Computed values

- yttrium(III) selenide (R-3c): PET-OMat-S (machine-learned potential) K0 58 GPa
- In3Ga3PAs5 (Cm): DFT (PBEsol) K0 62 GPa
- In2MnMoO6 (R3): PET-OMat-S (machine-learned potential) K0 141 GPa
- Ag3AuSn2S4Te2 (P1): PET-OMAD-S+D3(BJ) (machine-learned potential) K0 35 GPa
- LiRuO3 (P21/m): MACE-MPA-0 (machine-learned potential) (remark: doubtful: it relaxed to a cell whose proportions differ from the given one's by over 8%) K0 66 GPa
- IrPdCoNiSi2 (Pmm2): DFT (PBEsol) K0 242 GPa
- Ni5Ga2Si (I4/mmm): SevenNet-0 (machine-learned potential) K0 197 GPa
- Zr5TaRu8Ga2 (P2/m): PET-MAD-S 1.6 (machine-learned potential) K0 176 GPa